First-principles data

HSE06 hybrid DFT predicts that La2Zr2O7 (Fd-3m) has a theoretical band gap of 5.60 eV.
r2SCAN meta-GGA predicts that Ni3Ca2 (P4332) has a theoretical band gap of 0.00 eV.
r2SCAN+rVV10 gives VSCl (I41md) a theoretical band gap of 0.41 eV.
r2SCAN meta-GGA predicts that IrYLaO5 (C2/m) has a theoretical band gap of 0.31 eV.